orthorhombic HfPtSi in Pnma (+1% biaxial strain in the (001) plane) was studied in PET-OMAD-S (machine-learned potential), where its energy relative to the unstrained cell equals 3.160 meV/atom and its mean in-plane stress, positive in tension equals 3.149 GPa.
Within GGA-PBEsol, monoclinic Ge4S2SeTe in Cm (+1.5% uniaxial strain along [001]) is found to have an energy relative to the unstrained cell of 0.975 meV/atom and a uniaxial stress, positive in tension of 0.986 GPa.
Within PET-OMat-S (machine-learned potential), orthorhombic Si2SrZr in Amm2 (+1% biaxial strain in the (001) plane, other dimensions held) is found to have an energy relative to the unstrained cell of 2.563 meV/atom and a mean in-plane stress, positive in tension of 1.754 GPa.
rhombohedral Mg2S5Zn3 in R3m (+3% biaxial strain in the (0001) plane, other dimensions held) was studied in PET-MAD-S 1.6+D3(BJ) (machine-learned potential), where its energy relative to the unstrained cell equals 17.28 meV/atom and its mean in-plane stress, positive in tension equals 4.287 GPa.